DFT results

HSE06 ΔSCF on r2SCAN+rVV10 geometries gives an F atom (in C5H2F6O2; bonded to C; one of 6 alike) of reacted hexafluoroacetylacetone (enol) (turned into C5H3F6O3 (with OH from the slab, on Ge)) on Ge(100)-(2×1) with one OH and one H coadsorbed on each dimer in a non-alternating arrangement along the row (adsorbed at an areal density of 0.78/nm²) (remark: not checked against measurements; other products may be lower) a ΔE_B(F 1s) vs. F bonded to C in gas-phase Hhfac, mean of 6 alike atoms of -2.04 eV.